First-principles data

Task: estimate the rev-vdW-DF2 result for MeCp adsorbed on Ru(0001).
Answer: net charge of the adsorbed species by Bader analysis -0.34 e, work function change upon adsorption at one adsorbate per 1.02 nm² -0.94 eV and top harmonic vibrational frequency of the adsorbed species 3095 cm⁻¹